DFT (r2SCAN) run on (100) Ga2AlAsSb2 surface [No. 44], 8.6 Å slab finished: ionization potential = 4.88 eV
HSE06@PBE run on WSeTe [No. 58], sheet, layer count 2 finished: ionization potential = 4.89 eV